DFT results

Pd₂PtCo₃O₆(100) slab (C2/m, #12), 12.7 Å film; DFT-LDA; surface energy: 2.5 J/m²
CSi3 (P3m1); GGA-PBEsol; density of states within about 0.4 eV of the Fermi level: 0.148 states/eV per atom